Computed values

Calcium incorporated on the barium sublattice in tetragonal BaGa₃Al₄ in P4/mmm, #123 (substituted fraction x = 1/4) was studied in DFT (PBEsol), where its density of states within about 0.4 eV of the Fermi level equals 0.273 states/eV per atom.
Cadmium incorporated on the antimony sublattice (5-fold site) in orthorhombic Ca₂Rh₄InSb₃ in C222, #21 (substituted fraction x = 1/9) was studied in r2SCAN+SOC, where its density of states within about 0.4 eV of the Fermi level equals 0.545 states/eV per atom.